Formula	Symmetry	Case	Method	Remark	Result
aluminium arsenide	F-43m, No. 216	uniaxial tension along [100] superimposed on a constant hydrostatic pressure of 4 GPa, other stress components relaxed, stress and strain relative to the hydrostatic state	r²SCAN	past the first instability in r2SCAN	stiffness of the softest long-wavelength acoustic mode at a tensile strain of 27.5% -1.1 GPa; stiffness of the softest long-wavelength acoustic mode at a tensile strain of 30% -2.2 GPa
TaSi2	P6222	C40 structure, in tension along [0001], other stresses relaxed	r²SCAN	-	stiffness of the softest long-wavelength acoustic mode at a tensile strain of 10% 87.6 GPa; stiffness of the softest long-wavelength acoustic mode at a tensile strain of 15% 57.9 GPa
Rh2Si	Pnma, No. 62	structure type Co2Si, lattice parameters b < a < c, [010] tensile test under uniaxial stress conditions	r²SCAN	past the first instability in r2SCAN	stiffness of the softest long-wavelength acoustic mode at a tensile strain of 12.5% 7.7 GPa; stiffness of the softest long-wavelength acoustic mode at a tensile strain of 15% -31.2 GPa; stiffness of the softest long-wavelength acoustic mode at a tensile strain of 17.5% -133.6 GPa